{"compound": "α-quartz silicon(IV) oxide", "system": "Zr dopant on a Si site paired with interstitial O (Zr_Si–O_i), charge -2, C1 symmetry, atom: the defect's O, with 1 Si and 1 Zr as neighbours", "method": "DFT (r2SCAN)", "remark": "further local modes may be missing", "largest principal self-force constant with all other atoms frozen [eV/Å²]": 38.2, "intermediate principal value of the onsite force-constant tensor Φii (all other atoms clamped) [eV/Å²]": 9.33, "self-force constant along the softest principal axis with the rest of the lattice frozen [eV/Å²]": 5.98}